Simulation summary

* Pb5SSe2Te2 (space group No. 160): DFT-r2SCAN (remark: doubtful) hole mass (harmonic mean over directions) 0.141 m_e
* Ga6AsP3Sb2 (space group No. 1): DFT-PBEsol hole mass (harmonic mean over directions) 0.107 m_e, energy of mixing from Ga3As2Sb and Ga3P2Sb in the Imm2 structure 1.578 meV/atom